| formula | system | theory | remark | result |
|---|---|---|---|---|
| bare W(110) | tetrakis(dimethylamido)hafnium adsorbed on a full inhibitor layer of octylphosphonic acid (bound by OctPO3H2 → PC8H18O3* + ½ H2; 5.4 per nm²), less one molecule per cell,, 1.48 nm² cell | r2SCAN+rVV10 | the reference layer relaxed to a lower form | shortest distance from the molecule's Hf to an inhibitor's H 3.32 Å; height of the precursor's Hf above the undisturbed layer's top heavy atom 3.2 Å; net Bader charge of the adsorbed molecule 0.02 e |
| amorphous HfO2 film surface with an areal OH density of 6.7/nm² | reaction C4H11O3Si* + H* → C4H10 + H2O3Si* at a full inhibitor layer of butyltrihydroxysilane (bound by Si(nBu)(OH)3 + OH* → SiC4H11O3* + H2O; 4.2 per nm²), 1.19 nm² surface unit cell | transition-state theory on optB88-vdW//r2SCAN+rVV10 | r2SCAN+rVV10 missed its lab check on layers' densities and losses; a higher saddle may lie on the way; one patch of a glass that a learned potential made; other bonds change too; the loss may only thin the layer; with estimated vibrations | log10 of the net rate per site in s⁻¹, ignoring competing reactions (150 °C) -18.3; log10 of the net rate per site in s⁻¹, ignoring competing reactions (250 °C) -12.3; log10 of the net rate per site in s⁻¹, ignoring competing reactions (350 °C) -8.2; log10 of the net rate per site in s⁻¹, ignoring competing reactions (450 °C) -5.2 |
| bare Ru(0001) | tris(acetylacetonato)iridium adsorbed on a full inhibitor layer of (dimethylamino)trimethylsilane (bound by SiMe3(NMe2) → SiC5H14N* + ½ H2; 1.9 per nm²), less one molecule per cell,, 1.57 nm² cell, gas at 10 Pa | transition-state theory on rev-vdW-DF2//r2SCAN+rVV10 | not checked against measurements; with estimated vibrations | log10 of the equilibrium fractional coverage by the intact molecule, ignoring reactions (250 °C) -9.1 |
| bare Mo(110) | reaction C2H5* + H2 → C2H6 + H* at a full inhibitor layer of iodoethane (bound by EtI → C2H5* + I*; 2.6 per nm²), 1.54 nm² cell | optB88-vdW//r2SCAN+rVV10 | r2SCAN+rVV10 missed its lab check on layers' densities and losses; a lower path may exist; the saddle may be that of another motion | activation barrier (from the adsorbed state) 0.56 eV; transition-state energy (relative to the separated reactants) 0.48 eV; largest barrier from a minimum on the path itself 1.33 eV |
| α-cristobalite SiO2(101) slab terminated with chlorine at 4.9 atoms/nm² | reaction MoCl5 → MoCl4(Cl)* + Cl* (in which the surface's Si-Cl bond parts, with what it took from the surface in brackets), 1.63 nm² surface unit cell | optB88-vdW//r2SCAN+rVV10 | r2SCAN+rVV10 missed its lab check on barriers | activation barrier (from the adsorbed state) 1.35 eV; transition-state energy (relative to the separated reactants) 0.82 eV |
| pristine TiN(100) | reaction [C5H7O2]* + Ru(cymene)(chd) → [C5H7O2]Ru(cymene)* + chd (Ru(cymene)(chd) = (1,3-cyclohexadiene)(p-cymene)ruthenium) at a full inhibitor layer of acetylacetone (enol) (bound by Hacac → C5H7O2* + ½ H2; 3.4 per nm²), 1.78 nm² periodic slab, gas held at 10 Pa | transition-state theory on rev-vdW-DF2//r2SCAN+rVV10 | not checked against measurements; from a constrained structure, not a true saddle; its electronic state is in doubt; with estimated vibrations | Arrhenius activation energy of the reaction from the adsorbed state (250 °C) 5.56 eV; log10 of the rate constant of the reaction from the adsorbed state in s⁻¹ (250 °C) -40.9 |
| clean (111) surface of copper | HfCl4 adsorbed on a full inhibitor layer of diethyl disulfide (bound by Et2S2 → 2 C2H5S*; 2.7 per nm²), 1.48 nm² periodic slab, gas held at 10 Pa | transition-state theory on r2SCAN+rVV10 | not checked against measurements; with estimated vibrations | log10 of the equilibrium fractional coverage by the intact molecule, ignoring reactions (250 °C) -5.7 |